At the DFT-PBEsol level, H<sub>O</sub> (next to 1 In and 2 Ta) in wolframite indium tantalate (3.12% H) shows a net spin moment of the cell of 1 μB and a largest spin moment on one atom of 0.123 μB.

According to DFT-PBEsol, RhZn<sub>2</sub>Ga (P4/mmm, #123) has a density of states within about 0.4 eV of the Fermi level of 0.396 states/eV per atom.

At the vdW-DF-C09 level, Mo<sub>V</sub> in ZrNbV<sub>4</sub> (F-43m, #216) (1 in 16) shows a density of states within about 0.4 eV of the Fermi level of 1.469 states/eV per atom.

At the DFT-HSE06 level, a neutral Cu vacancy in NbCuAl2 (P4/mmm) (32-atom cell, from the pure elements) (remark: doubtful: it includes the strain energy of another functional's geometry) shows a formation energy of 1.80 eV.

According to AM05, a neutral Cu interstitial in InGa5As5Sb (Pm) (24-atom cell) has a computed gap between filled and empty levels of 0.000 eV.

According to DFT-HSE06, neutral Ga<sub>i</sub> in Zr<sub>4</sub>FeGa (P4/mcc, #124) (24-atom cell) has a density of states within about 0.4 eV of the Fermi level of 0.756 states/eV per atom.

According to HSEsol, a sheet of Ga<sub>4</sub>Te<sub>2</sub>SeS has an ionization potential of 6.04 eV.

According to r2SCAN+D3(BJ)-ATM, BaSrSe₂O₈ (R3̄) (remark: doubtful: it includes the strain energy of another functional's geometry) has a formation energy of -1.85 eV per atom.